Simulation summary

compound & symmetry & system & theory & remark & result \\
\hline
InGaZnO4 & R3m & N substituting for O (next to 3 In and 1 Zn), 1 in 16 & PBE+D4 & - & net spin magnetic moment per cell 1 μ_B; maximum atom-resolved spin moment 0.392 μ_B \\
monoclinic ordered MgS0.5Se0.5 & C2/m & P-for-S substitution, biaxially strained by -2.4% in the (11-20) plane ({110} in cubic notation), substituted fraction 1/9 & LDA & doubtful: the moment doesn't fit the electron count, so bands are partly filled on this k-mesh & net spin magnetic moment per cell 0.696 μ_B; maximum atom-resolved spin moment 0.195 μ_B \\
triclinic GaAl5P4Sb2 & P1 & neutral vacancy on the P sublattice (site 2 of 4), cell size N_atoms = 24 & LDA & doubtful: the moment doesn't fit the electron count, so bands are partly filled on this k-mesh & net spin magnetic moment per cell 0.778 μ_B; maximum atom-resolved spin moment 0.256 μ_B \\
In3Al3P5As & P3m1 & Pb substituting for In (site 3 of 3), 1 in 12 & PBEsol & doubtful: the moment doesn't fit the electron count, so bands are partly filled on this k-mesh & net spin magnetic moment per cell 0.556 μ_B; maximum atom-resolved spin moment 0.062 μ_B \\
rhombohedral manganese(II) sulfide & R-3m & Cu-for-Mn substitution, on 1 of 14 sublattice sites & PBEsol & - & net spin magnetic moment per cell 4 μ_B; maximum atom-resolved spin moment 4.015 μ_B \\
aluminum nitride & - & neutral vacancy on the Al sublattice, cell size N_atoms = 36 & optB88-vdW & doubtful & net spin magnetic moment per cell 3 μ_B \\
tetragonal yttrium oxychloride & P4/nmm & Se-for-Cl substitution, doped at 1 in 8, biaxially strained by -1.5% in the (001) plane & PBEsol & - & net spin magnetic moment per cell 1 μ_B; maximum atom-resolved spin moment 0.410 μ_B \\
calcite-type cobalt carbonate & - & neutral vacancy on the O sublattice, cell size N_atoms = 40 & r2SCAN & - & net spin magnetic moment per cell 0.000 μ_B; maximum atom-resolved spin moment 2.592 μ_B \\
orthorhombic AlB2N3 & Imm2 & C-for-N substitution (4-fold site), on 1 of 15 sublattice sites & mBJ & - & net spin magnetic moment per cell 1 μ_B; maximum atom-resolved spin moment 0.412 μ_B \\
trigonal In3GaTe2Se2 & P3m1 & Ge-for-In substitution (next to 1 In and 3 Te), on 1 of 12 sublattice sites & LDA & doubtful: the moment doesn't fit the electron count, so bands are partly filled on this k-mesh & net spin magnetic moment per cell 0.662 μ_B; maximum atom-resolved spin moment 0.144 μ_B \\
rhombohedral ordered MoS1.5Se0.5 & R3m & Fe-for-Mo substitution (next to 6 S), on 1 of 8 sublattice sites & LDA & - & net spin magnetic moment per cell 2.053 μ_B; maximum atom-resolved spin moment 1.950 μ_B \\
ferroelectric sodium nitrite & - & C-for-N substitution, 12.5% C doping & r2SCAN & - & net spin magnetic moment per cell 1 μ_B; maximum atom-resolved spin moment 0.297 μ_B \\